When cubic In₂O₃ (space group Ia-3) in which Se replaces 1.04% of the O atoms (4.8×10²⁰ cm⁻³) (periodic dopants in the neutral charge state, lattice vectors of the r2SCAN-relaxed undoped host, spin-orbit effects omitted) is calculated with TASK on r²SCAN geometries (remark: not checked against measurements), the shift of the valence band edge on doping (aligned at the host's cores) is -0.009 eV, the spectral weight kept by the valence band edge is 94 %, the share of the valence band edge on Se is 0.3 %, the shift of the conduction band edge on doping (aligned at the host's cores) is 0.036 eV, the spectral weight kept by the conduction band edge is 98 % and the share of the conduction band edge on Se is 0.6 %.